Calculations on boron on the oxygen site (BO) in Al$_{2}$MgO$_{4}$ spinel with DD-RSH-CAM (remark: this charge state isn't settled) yield a nearest-neighbour B–Mg distance, charge state 0 of 2.16 Å, an off-centre displacement of the B atom at charge 0 of 0.28 Å, a nearest-neighbour B–Al distance, charge state -1 of 2.06 Å, an off-centre displacement of the B atom at charge -1 of 0.20 Å, a nearest-neighbour B–Al distance, charge state -2 of 2.00 Å and an off-centre displacement of the B atom at charge -2 of 0.15 Å.
Calculations on boron on the fluorine site (BF) in tetragonal MgF$_{2}$ with DD-RSH-CAM (remark: this charge state isn't settled) yield a nearest-neighbour B–Mg distance, charge state -1 of 2.19 Å, an off-centre displacement of the B atom at charge -1 of 0.51 Å, a nearest-neighbour B–Mg distance, charge state -2 of 2.23 Å, an off-centre displacement of the B atom at charge -2 of 1.20 Å, a nearest-neighbour B–Mg distance, charge state -3 of 2.20 Å and an off-centre displacement of the B atom at charge -3 of 1.39 Å.